Crystal  System  Method  Remark  Result
sublimation Ti2(thd)2(OiPr)6(s) → Ti2(thd)2(OiPr)6(g)  hypothetical molecular crystal, packing as in the Hf analogue, space group P-1, 1 formula unit per primitive cell, disorder removed by choosing one ordered arrangement  PBE0-D4//rev-vdW-DF2  the same calculation in rev-vdW-DF2 missed its lab check on differences between like compounds  static sublimation energy (no vibrations) 160.8 kJ/mol; sublimation enthalpy at 298 K 158.9 kJ/mol; D4 dispersion part of the static sublimation energy 196.7 kJ/mol
sublimation 1/2 Ca2(iPr-guan)4(s) → CaC18H40N6(g)  molecular crystal, SG P-1, 2 f.u./primitive cell, hypothetical packing modeled on the Sr analog  r²SCAN-D4//rev-vdW-DF2  the same calculation in rev-vdW-DF2 missed its lab check on differences between like compounds  static sublimation energy (no vibrations) 175.8 kJ/mol; sublimation enthalpy at 298 K (estimated as the static energy minus 2RT) 170.9 kJ/mol
sublimation 1/2 Ga2(C4H7O3)2(Me)4(s) → GaC6H13O3(g) (C4H7O3 has SMILES COC(=O)C(C)[O-])  crystal type: molecular, space group: P21, formula units per primitive cell: 2  PBE0-D4//rev-vdW-DF2  the same calculation in rev-vdW-DF2 missed its lab check on differences between like compounds  static sublimation energy (no vibrations) 114.7 kJ/mol; sublimation enthalpy at 298 K 108.6 kJ/mol
sublimation 1/2 Fe2(hmds)2(NHtBu)2(s) → FeC10H28N2Si2(g)  P21/c molecular crystal, primitive cell of 2 formula units, disorder represented by an ordered model  PBE0-D4//rev-vdW-DF2  the same calculation in rev-vdW-DF2 missed its lab check on differences between like compounds; the crystal's bond lengths may be wrong, to judge by measurements  static sublimation energy (no vibrations) 177.9 kJ/mol; sublimation enthalpy at 298 K (estimated as the static energy minus 2RT) 173.0 kJ/mol
solid In2(C10H22N2O2)(iPr)4 (C10H22N2O2 has SMILES CC(C)(C)N([O-])CCN([O-])C(C)(C)C)  molecular crystal, SG P21/c, 4 f.u./primitive cell, hypothetical packing modeled on the Ga analog  rev-vdW-DF2  this method missed its lab check on differences between like compounds; the real compound may be bridged, and far less volatile; this functional's sublimation energies depend on the pseudopotentials  static sublimation energy (no vibrations) 143.9 kJ/mol; sublimation enthalpy at 298 K (estimated as the static energy minus 2RT) 138.9 kJ/mol; energy to separate the crystal into unrelaxed molecules 154.5 kJ/mol; energy change of a free molecule on relaxing from its shape in the crystal -10.7 kJ/mol
the sublimation 1/2 In2(NHtBu)2(NMe2)4(s) → InC8H22N3(g)  molecular crystal, space group P21/c, 2 formula units per primitive cell, hypothetical packing copied from the Al analogue  rev-vdW-DF2  this method missed its lab check on differences between like compounds; the real compound may be bridged, and far less volatile; this functional's sublimation energies depend on the pseudopotentials  static sublimation energy (no vibrations) 173.7 kJ/mol; sublimation enthalpy at 298 K (estimated as the static energy minus 2RT) 168.7 kJ/mol
solid Yb(C11H21Si2)3 (C11H21Si2 has SMILES C[Si](C)(C)c1cc[c-]([Si](C)(C)C)c1)  crystalline molecular solid, P21/c symmetry, primitive-cell Z = 4  r²SCAN-D4//rev-vdW-DF2  the same calculation in rev-vdW-DF2 missed its lab check on differences between like compounds  static sublimation energy (no vibrations) 154.8 kJ/mol; sublimation enthalpy at 298 K (estimated as the static energy minus 2RT) 149.9 kJ/mol; D4 dispersion part of the static sublimation energy 122.1 kJ/mol